First-principles data

When CdUO4 (R-3m) is calculated with r²SCAN+rVV10, the magnetic moment per atom is 0.00 Bohr magnetons per atom.